Calculated properties

Crystal & Symmetry & System & Method & Remark & Result \\
\hline
RbNa2P & Pmmn & - & HSE12s & - & atomic volume 29.9 Å^3/atom \\
Pd$_9$Au$_2$Ag & P4/mmm, tetragonal & nickel dopant on a gold site, 1 in 4 & PBEsol & doubtful & total spin moment per cell 1.857 Bohr magnetons \\
NiB & C2/c & Al substituting for B, 1 in 16 & r²SCAN+SOC & doubtful: it includes the strain energy of another functional's geometry & substitution energy 1.61 eV \\
Pd$_3$Sb$_2$ & Ibam, orthorhombic & - & r²SCAN+rVV10 & - & atomic volume 18.9 Å^3/atom \\